First-principles data

With HSE06, we obtain for the (10-13) surface of BiSiTe3 in P-31m (ending in Te over Te, half a plane of Si2Te2, Bi, Te and Te, from the bulk band edges) an electron affinity of 4.01 eV.